compound, space group, case, theory, remark, result
baddeleyite-type hafnium dioxide, -, "silicon–silicon complex (SiHf–SiHf), charge +1, spin 1/2, about C1 symmetry, nucleus: Si with 4 O at 1.65 to 1.71 Å, part of the defect, 3.2 Å from the atom with the most spin", DFT-HSE06, the isotropic part lacks core polarization, weakest principal silicon-29 hyperfine coupling -0.36 MHz; ²⁹Si A-tensor principal component of second-largest magnitude 0.46 MHz; largest-magnitude principal value of the ²⁹Si hyperfine tensor 0.51 MHz
Cu, Fm-3m, "Mn-Ti pair (Mn on Cu's site and Ti on Cu's site), 108-site supercell, 4.40 Å apart, on lattice sites 4.37 Å apart, sharing 2 host neighbours", RPBE on rescaled r²SCAN geometries, the same calculation in r2SCAN missed its lab check on indium's pairs in Cu and Ag, "E_bind (> 0 attractive, < 0 repulsive) 0.041 eV"
intermediate in the aqueous cleavage of the Si-Si bond of SiF3-SiH3 (a cluster model of silicon) by water (helped by H3PO4), -, "3 further explicit waters, etchant at 1 mol/L, associative path; at this point: adduct", ωB97M-V/SMD//B3LYP-D4, -, WBI(Si–Si_leaving) 0.89; intrinsic atomic orbital partial charge on the central silicon atom 1.65 e; IAO charge q(Si) of the leaving atom 0.27 e; new-bond Si–O Wiberg index 0.65
aluminum on the silicon site near the interface of SiO₂ on polar-face Al₀.₂₅Ga₀.₇₅N, -, "1.3 Å from the N-face Al₀.₂₅Ga₀.₇₅N (0001̄) interface (interface 2) into the amorphous SiO₂, bonded to 1 N + 3 O", DFT-HSE06, one site in one model; this method missed its lab check, "A_iso(17O) of the atom with the highest spin population, q = 0 -60.1 MHz"
aqueous-phase reaction of OH⁻ with Si(SiH₃)₂(OH)-SiH₃ (Si cluster model) that breaks the Si-Si bond, -, "no further explicit solvent waters, etchant at 1 M, associative pathway", PBE0-D3(BJ)/SMD//B3LYP-D4, "this method missed its lab check; with so few waters the separated reactants lie too high, so the etchant seems too reactive", "relative Gibbs energy of the pre-reactive complex (25 °C, separated reactants as zero) -59.1 kJ/mol; G_rel of the Si–O bond-forming, H-transfer transition state TS1 (25 °C, zero at separated reactants) 7.6 kJ/mol; Gibbs energy change from the separated reactants to the first intermediate (adduct) at 25 °C -40.7 kJ/mol; ΔG‡ of TS2 (Si–Si scission, 25 °C) measured from the separated reactants -28.4 kJ/mol; ΔG(IM2) relative to isolated reactants (bond cleaved, new group on central atom, T = 25 °C) -45.3 kJ/mol; ΔG‡ for H transfer via TS3 measured from the separated reactants at 25 °C -41.7 kJ/mol"
CH₂OH* on Ir(111) at an acac precoverage of 1.9 nm⁻², -, "1.61 nm² cell, acac: acetylacetonate", r²SCAN+rVV10//rev-vdW-DF2, the same calculation in rev-vdW-DF2 missed its lab check on clean surfaces, E_f [CH₄(g)/H₂O(g)/H₂(g) reference] 0.68 eV
MoP (molybdenum phosphide), "P6̄m2, hexagonal", "substitutional calcium impurity at the molybdenum site (CaMo), chemical-potential range limited by precipitation of the pure elements or by vacancies forming spontaneously, without other compounds as competing phases", DFT-r2SCAN, not checked against measurements, dissolution energy of Ca from bulk Ca (Mo-rich) 1.53 eV; dissolution energy of Ca from bulk Ca (P-rich) 0.12 eV
hafnon (hafnium orthosilicate), -, "substitutional titanium impurity at the hafnium site (TiHf), charge +1, spin 1/2, about C1 symmetry, nucleus: O with 1 Si at 1.61 Å, 1 Hf at 2.21 Å and 1 Ti at 2.23 Å, 2.5 Å from the atom with the most spin", DD-PBE0 on HSE06 geometries, -, ¹⁷O Fermi contact term -5.73 MHz; anisotropic part b of the ¹⁷O hyperfine interaction (A∥ = a_iso + 2b) -9.00 MHz; ¹⁷O NQCC 4.45 MHz; Voronoi atomic spin population ρ 0.050 electrons
α-cristobalite SiO₂(101) with 4.9 Q³ silanols/nm², -, "Br atom (in a molecule with no bond to the surface; bonded to 3 F) of intact adsorbed BrF3, surface coverage 0.61 nm⁻²", r²SCAN ΔSCF on r²SCAN+rVV10 geometries, "not checked against measurements; less sure, as electrons probably drifted into a level that the hole pulls down", XPS chemical shift of Br 3d5/2 vs. Br bonded to 3 F in BrF₃(g) -1.45 eV; Br 3d5/2 final-state shift (screening part only) vs. Br bonded to 3 F in BrF₃(g) -1.35 eV
monoclinic ZrO2, P21/c, "Sc on Zr's site, charge +1, spin 1, about C1 symmetry, nucleus: O with 2 Zr at 2.04 to 2.08 Å and 1 Sc at 2.17 Å, 2.57 Å from the atom with the most spin", DFT-HSE06, "a lower, rearranged state exists", smallest-magnitude principal value of the ¹⁷O hyperfine tensor -0.04 MHz; oxygen-17 hyperfine interaction tensor eigenvalue with the middle absolute value -0.48 MHz; largest-magnitude principal value of the ¹⁷O hyperfine tensor -20.6 MHz; core-polarization contribution to the ¹⁷O isotropic hyperfine coupling constant 5.82 MHz
aqueous Si–H hydrolysis on silicon with NH₃ as promoter (cluster model: Si(SiH₃)₂(OH)-H), -, "associative pathway, 3 additional explicit waters, etchant concentration 1 mol/L", ωB97M-V/SMD//B3LYP-D4, "this method missed its lab check; no saddle was found, so a constrained structure stands in for it", Gibbs free energy change ΔG on going from the separated reactants to the second TS (Si–H scission) at 25 °C 72.6 kJ/mol
"rearranged amorphous Al₂O₃ with OH, then modified by replacing OH with F (5.4 per nm²)", -, "recoil ejection of AlF from the surface, centre-of-mass kick of 12.31 eV on AlF along the outward normal, anchored by 2 Al-O and 2 Al-F bonds, Al lying 1.39 Å under the highest atom, 1.11 nm² cell, 0 K, one trajectory", r²SCAN molecular dynamics, a learned potential made the glass, net potential-energy increase ΔE_p after 7.52 fs 1.35 eV; net potential-energy increase ΔE_p after 15.11 fs 2.76 eV; net potential-energy increase ΔE_p after 24 fs 4.14 eV; net potential-energy increase ΔE_p after 35.63 fs 5.07 eV; net potential-energy increase ΔE_p after 51.49 fs 5.81 eV; net potential-energy increase ΔE_p after 73.99 fs 6.76 eV
W (tungsten), "Pm3̄n, cubic", "gallium on a lattice site (GaW), most favorable crystallographically distinct site", DFT-r2SCAN, not checked against measurements, heat of solution of Ga from bulk gallium 0.56 eV
silicon vacancy close to the interface between a SiO₂ overlayer and 4H-SiC(112̄0), -, "6.8 Å past interface 1 into 4H-SiC, position bonded to 4 carbon atoms", DFT-HSE06, one site in one model; this method missed its lab check, "(-1/-2) charge transition level above the VBM of 4H-SiC 2.51 eV; E_CBM − ε(-1/-2) in 4H-SiC 0.63 eV; thermodynamic transition level ε(-1/-2) relative to the valence band maximum of amorphous SiO₂ 4.89 eV; E_C − E_t (-1/-2, a-SiO₂) 2.59 eV; (-2/-3) charge transition level above the VBM of 4H-SiC 2.86 eV; E_CBM − ε(-2/-3) in 4H-SiC 0.27 eV"
gas-phase dissociative electron attachment e⁻ + ScCl2(OSiMe3) → ScCl2⁻ + OSiMe3, -, -, r²SCAN-D4//ωB97X-D3(BJ), not checked against measurements, reaction threshold energy from thermochemistry at 0 K 4.31 eV
amorphous InGaO_x (In/Ga = 1/5), -, "O atom (bonded to 3 Ga; 2.44 Å from the defect) at an O vacancy with one H 2.2 Å away (charge -1; as H on metal; the missing O was bonded to 3 Ga; the metals nearest to the vacant site are Ga at 1.5 Å, Ga at 1.6 Å, Ga at 2.2 Å, In at 3.2 Å and Ga at 3.4 Å)", DFT-r2SCAN, "not checked against measurements; a learned potential made the glass; metals trap two of the electrons, and in HSE06 such forms are almost never as stable as charge +1; without the cell's charged background, about 0.2 eV higher per unit of positive charge; with the core hole its sign may differ", "initial-state ΔBE(O 1s) vs. the O mean in the defect-free film 0.16 eV; O 1s binding energy shift without final-state effects, relative to the same atom in the absence of the defect -0.10 eV"
wurtzite zinc(II) oxide, "P6₃mc, hexagonal", "sulfur–nitrogen complex (SO–NO), most favourable atomic arrangement for each defect charge", DFT-HSE06, not checked against measurements, "hydrostatic strain-induced shift in formation energy for charge state q = -1 at ΔV/V = -1.5%, with E_F at the valence band maximum 179 meV; hydrostatic strain-induced shift in formation energy for charge state q = -1 at ΔV/V = +1.5%, with E_F at the valence band maximum -176 meV; change in defect formation energy at -2% biaxial strain in the (001) plane for charge state -1, with the Fermi level at the VBM 223 meV; change in defect formation energy at +2% biaxial strain in the (001) plane for charge state -1, with the Fermi level at the VBM -233 meV; formation energy at -1% strain under [100] uniaxial stress relative to the unstrained crystal, charge state -1, energetically most favourable orientation, Fermi level at the valence band maximum 11 meV; formation energy at +1% strain under [100] uniaxial stress relative to the unstrained crystal, charge state -1, energetically most favourable orientation, Fermi level at the valence band maximum -56 meV"
TiSi₂ (titanium disilicide), "Fddd, orthorhombic", "randomly distributed substitutional Pt on Ti sites, 11.9 defects per 100 lattice sites, i.e. 36% of the Ti sublattice", r²SCAN on PBEsol geometries, "many defects may have changed form on relaxing; a cell changed shape, which a film might not allow", approximate Ti share of the projected DOS at the Fermi level 57 %; approximate Si share of the projected DOS at the Fermi level 24 %; approximate Pt share of the projected DOS at the Fermi level 18 %
ordered Mg₀.₅Zn₀.₅Se, "P4̄m2, tetragonal", "substitutional hydrogen impurity at the selenium site (HSe), alloy with ordered site occupancies", r²SCAN+rVV10, -, Bader charge of the H atom in charge state +1 -0.82 e; Bader charge of the H atom in charge state -1 -0.84 e
pre-reaction complex of the gas-phase ligand exchange ZrH₂Cl₂ + BH₃ → ZrH₃Cl + BH₂Cl, -, 2S+1 = 1, ωB97X-D3(BJ), -, entropy relative to the separated reactants at 298 K and 1 bar -145.9 J/(mol K); internuclear distance R(Zr–B) of the additional bond between the two reactant fragments 2.28 Å; Mayer bond index of the additional Zr–B bond joining the two reactants 0.57; internuclear distance R(Zr–H) of the additional bond between the two reactant fragments 2.10 Å; Mayer bond index of the additional Zr–H bond joining the two reactants 0.26; internuclear distance R(H–B) of the additional bond between the two reactant fragments 1.26 Å
adsorbate-free β-Si₃N₄(101̄0), -, "C atom (in a molecule with no bond to the surface; bonded to 3 H and Ga; C-Ga 1.88 Å) of intact adsorbed GaMe3, surface coverage 0.76 nm⁻²", r²SCAN on r²SCAN+rVV10 geometries, "partly dissociated, with a bond stretched by over 18%; at best metastable, as a reacted form is lower; less sure, as electrons probably drifted into a level that the hole pulls down", "QTAIM charge of C in the presence of the core hole, including the hole's charge -1.27 e; extra electrons in the adsorbate's Bader volumes with the core hole relative to the ground state (overestimate of charge transfer) 0.29"
amorphous GeSe, -, "reaction Ge-Ge + H2S → Ge-SH + H-Ge of one molecule with one Ge-Ge bond, at one 2.6 Å bond picked as typical, with the attacked Ge bonded to 3 Se and 1 Ge, and the leaving Ge to 2 Se and 1 Ge at angles of 94° and 103° to the bond", transition-state theory on r²SCAN+rVV10, "not checked against measurements; a learned potential made the glass; other bonds change too; includes the molecule's move from another atom, where it may react more easily; the attacked bond doesn't fully break; no tunnelling or back reaction", base-10 logarithm of the ZPE-inclusive rate prefactor in s⁻¹ at 25 °C 13.8; log10 of the rate constant in s⁻¹ from the pre-reaction complex at 400 °C 5.4; base-10 logarithm of the ZPE-inclusive rate prefactor in s⁻¹ at 400 °C 13.5; log10 of the rate constant in s⁻¹ from the pre-reaction complex at 900 °C 8.8; base-10 logarithm of the ZPE-inclusive rate prefactor in s⁻¹ at 900 °C 13.4
amorphous In-Ga-Zn oxide (In:Ga:Zn = 1:3:6), -, "O atom (neighbours Ga at 1.86 Å (which has 5 O), Zn at 1.87 Å (4 O), Zn at 1.91 Å (4 O); 2.98 Å from the defect) at an O vacancy (charge +2; the missing O was bonded to 1 Ga and 3 Zn; nearest metals Zn at 1.7 Å, Ga at 2.3 Å, Ga at 2.6 Å, Zn at 2.8 Å and Zn at 2.8 Å), 1 eV broadening, energy scale calibrated to ZnO's measured peak", r²SCAN with half a core hole, such values missed their lab check; a learned potential made the glass; includes a lasting rearrangement of the glass, "O K-edge absorption onset at a cross section of 0.25 Mb 531.69 eV; centre of gravity of the oxygen K-edge X-ray absorption spectrum over 528–548 eV 539.32 eV; O K-edge NEXAFS peak position (1st of 3) 535.2 eV; E_peak (O K-edge XAS, 2nd of 3 peaks) 541.0 eV; energy of the 3rd of 3 peaks in the O K-edge XAS spectrum 542.7 eV"
ZrSi₂ (zirconium disilicide), "Cmcm, orthorhombic", "unsupported nanowire of diameter 0.93 nm with its axis along [001], made, 15 atoms/cell, cell formula Zr₅Si₁₀", PBEsol on rescaled r²SCAN geometries, not checked against measurements; partly reconstructed from the ideal cut, "energy ΔE above the bulk crystalline phase (T = 0 K) 0.951 eV per atom; energy relative to bulk, normalised to the nominal surface area (T = 0 K) 2.16 J/m^2"